Computed values

| Crystal | Space group | Theory | Bulk modulus [GPa] |
|---|---|---|---|
| triclinic CuScTi₁₁O₂₄ | #2 | r²SCAN+U | 184 |